DFT results

PbSe₄ (#4) was studied in HSE06 hybrid DFT, where its rate at which polar phonons scatter whichever carriers they scatter less equals 68.0 per ps.